Formula, Symmetry, Functional, Reflectivity (450 nm) [%], Reflectivity (550 nm) [%], Reflectivity (633 nm) [%], Reflectivity (650 nm) [%]
ordered Hf0.5Zr0.5Al, P4/mmm, DFT (r2SCAN), 46, 47, 50, 50
Zn3PtY, Cmcm, DFT (r2SCAN), 44, 67, 74, 75
ordered Hf0.25Ti0.75N, Cmmm, DFT (r2SCAN), 27, 76, 86, 87
Pd2RhS4, Imma, DFT (r2SCAN), 45, 46, 46, 47
Ga4Mg4Ca3, Immm, DFT (r2SCAN), 64, 65, 59, 57
Pt2FeMg, P4/mmm, DFT (r2SCAN), 63, 65, 63, 63
In3AuPd5, P6_3/mcm, DFT (r2SCAN), 47, 52, 62, 63
Sc2AgIn, P4/mmm, DFT (r2SCAN), 41, 45, 47, 48
Pd5ZnAs, P4/mmm, DFT (r2SCAN), 59, 61, 61, 61
Co4Si5, P2_1/m, DFT (r2SCAN), 45, 46, 46, 46
Sn3PtNi2La3, P-62m, DFT (r2SCAN), 55, 52, 55, 55
YAu4In, Cmmm, DFT (r2SCAN), 57, 61, 61, 61
PdCo2Te6, P-31m, r²SCAN+rVV10, 56, 59, 56, 57
Mo3WTe4S4, P-6m2, r²SCAN+rVV10, 42, 41, 43, 44
Sn2PtMg6, Immm, DFT (r2SCAN), 50, 40, 50, 53
LaPt6Ga4, P-6m2, DFT (r2SCAN), 51, 52, 56, 56